Calculated properties

formula  symmetry  case  functional  V/N [Å^3/atom]
Pb₂ZrBaO₆  P4mm, tetragonal  -  HSE06  15.0
cubic perovskite GeTiO₃  -  -  PBEsol  11.3
FeMnYGe₂  I4̄m2, tetragonal  -  LDA  15.3
TaNi6Cd  P4/mmm  -  r²SCAN  12.3
Cu₂NaRbH₄  F4̄3m, cubic  -  r²SCAN  13.4
BiInKCs  R3m, rhombohedral  -  r²SCAN  44.1
Mo₂V₃  R3̄m, rhombohedral  uniaxially strained by -3% along [112̄0]  r²SCAN  14.1
CoPd5  R32  at 6 GPa  PET-OMat-S (machine-learned potential)  14.2
In₇P₄As₃  R3m, rhombohedral  R3m-ordered, unlike-pair fraction 29%  MS0  27.1
Mo₅Ta₂Ti  I4/mmm, tetragonal  uniaxially strained by -0.8% along [110]  PET-MAD-S 1.6 (machine-learned potential)  16.3
Y2Pt3PdZn2  P3m1  -  PET-OMAD-S (machine-learned potential)  18.1
Co₄Ir₂V₃Ta  Pmn2₁, orthorhombic  -  r²SCAN  12.5